Crystal; Case; Method; Remark; Si 2p binding energy shift with respect to the same atom without the defect [eV]
SiO2 on Si(001) (model 2); "Si atom (bonded to 3 O at 1.61 to 1.63 Å and 1 Si at 2.33 Å; 3.1 Å from the defect's centre; 0.6 Å into the amorphous SiO2 from the interface) at a Si dangling bond (backed by three O) (charge 0; spin moment 1 μB; 2.6 Å into the amorphous SiO2 from the interface) in a stack"; r2SCAN ΔSCF on HSE06 geometries; "atoms' shifts narrowly missed their lab check; one small model of the interface; the mean of any spin-split line; the frozen core made Si's shifts 12% too large in test molecules"; 0.00